{"formula": "free-standing ZrO2 slab (parent phase: polar orthorhombic Pca21, orientation: (001), cation layers: 6)", "case": "slab at +3% equibiaxial strain, polar axis along [001], coverage of 1 OH⁻ (positive face) and 1 H⁺ (negative face) per 28 Å²", "xc": "r2SCAN+rVV10", "remark": "not checked against measurements; includes the effect of the field from its faces' net charge", "excess normal force per unit width per face along the 5.21 Å cell edge (positive in tension) [N/m]": 0.98, "excess in-plane normal force per unit width per face perpendicular to the 5.21 Å cell edge (positive in tension) [N/m]": 0.07, "magnitude of the shear component of the excess stress per face along the 5.21 Å axis [N/m]": 2.31}